DFT results

Li3CoO4 [Cmmm] by r²SCAN (remark: not the ground state) → magnetic moment 0.2 Bohr magnetons per atom
ZnGa2SeS3 [Cm] by r²SCAN → volume 22 Å³ per atom
Al4BNP4 [R3m] by r²SCAN (remark: without LO-TO splitting) → maximum zone-center phonon frequency (no LO-TO splitting) 721 1/cm
Ga2AlP3 [I-4m2] by GGA-PBEsol (remark: without LO-TO splitting) → maximum zone-center phonon frequency (no LO-TO splitting) 445 1/cm